1. NiAl on SiGe (001): r2SCAN with HSE06 band edges (remark: this method failed its lab check) φBn 0.65 eV, φBp 0.38 eV
2. R32 Ni3Se2(10-11) on F-43m CdTe(100): r2SCAN+rVV10 minimum atom–atom distance between film and substrate 2.59 Å, interfacial dipole 0.02 eV
3. CoSi on AlGaN2 (0001): r²SCAN energy per unit interface area 1.90 J/m²
4. hexagonal WN (10-12)/cubic AlAs (100): r2SCAN+rVV10 with HSE06 band edges (remark: this method failed a lab check: a barrier's change between two metals on one substrate) φBn 1.11 eV, φBp 0.87 eV
5. cubic Si (100)/trigonal CaMg2Sb2 (0001) interface: r2SCAN+rVV10 interfacial work of separation 0.97 J/m², minimum atom–atom distance between film and substrate 2.59 Å, interfacial dipole 1.31 eV
6. cubic Na (110)/tetragonal ZnGeP2 (100) interface: r2SCAN+rVV10 (remark: this method failed a lab check: work of separation) interfacial work of separation 1.18 J/m²
7. Ti alloyed with As (T = 900 K): r²SCAN GB segregation free energy -0.422 eV, segregation energy at the most favourable site -0.420 eV, volume change per dissolved impurity atom -5.699 Å^3
8. InAs/GaSb(001) heterojunction with an interfacial Cu interstitial, impurity sheet density 1.33×10¹⁴ cm⁻²: r²SCAN energy of segregation to the interface from within GaSb -0.12 eV, energy of segregation to the interface from within InAs 0.01 eV, partition energy in InAs relative to GaSb -0.13 eV